GaAlN2 [P4/mmm], at 10 GPa by PBEsol -> lowest optical phonon at the zone centre (negative if imaginary) 235.8 cm⁻¹, mean lattice thermal conductivity at 300 K 39.34 W/(m K), lattice thermal conductivity across the c axis at 300 K 41.63 W/(m K), lattice thermal conductivity along the c axis at 300 K 34.76 W/(m K), mean lattice thermal conductivity at 300 K with a single isotope of each element 39.69 W/(m K)
AlMo3 [No. 221] by EAM (force field) -> lowest optical phonon at the zone centre (negative if imaginary) 136.2 cm⁻¹